First-principles data

At the r²SCAN+rVV10 level, In2SiSe5 (P2_1/c, monoclinic) shows a calculated density of 4.72 g/cc and an energy of cohesion of 3.51 eV per atom.

At the r²SCAN+U level, K3Li2Ti2F11 (C2/m) shows a calculated density of 3.15 g/cc and an energy relative to the most stable decomposition products of 11 meV atom⁻¹.

At the r²SCAN level, ScAu2Al (P63/mmc) shows a formation energy per atom of -0.76 eV per atom.

At the r²SCAN+rVV10 level, WVScO7 (P2_13, cubic) shows a net spin moment of 0.00 μB/atom.

At the r²SCAN+rVV10 level, AgSr2F7 (P-1, triclinic) shows a calculated density of 4.91 g/cc, an energy relative to the most stable decomposition products of 4 meV atom⁻¹ and an energy of cohesion of 4.39 eV per atom.

At the r²SCAN+rVV10 level, a HgCs2P(0001) slab (R-3m, rhombohedral) shows a γ_surf of 0.28 J m-2.

According to r²SCAN, SnSi3 (P-3, trigonal) (remark: the magnetic order is undecided) has a maximum atomic magnetic moment μ_max of 0.10 μB, a magnetisation μ0M of 0.01 T and an abs(P(EF)) of 28 %.

At the r²SCAN level, a TcAs4(001) slab (P-1, triclinic) shows a γ_surf of 0.71 J m-2.